Calculated properties

compound; system; functional; shortest W–W bond [Å]; longest W–W bond length [Å]; r(W_surf–O_ads) [Å]
pristine W(110); "surface W atom (bonded to 10 W, and to O of the adsorbate; 0.1 Å above the adsorbate-free surface's top heavy atom; one of 3 alike) beside intact adsorbed CF3COOH, adsorbed at a surface density of 0.88 × 10¹⁴ per cm²"; r2SCAN+rVV10; 2.69; 3.20; 2.23